Compound; Space group; Method; Magnitude of the valence-band spin splitting [meV]; Valence-band spin-splitting coefficient α [eV Å]; Conduction-electron spin splitting [meV]; Spin-splitting parameter α of the conduction band [eV Å]
TlAgHgS2; C2/m, #12; r2SCAN + spin-orbit coupling; 0.00; 0.00; 0.00; 0.00
Rb5TaTl2As4; Pnma, #62; r2SCAN + spin-orbit coupling; 0.00; 0.00; 0.00; 0.00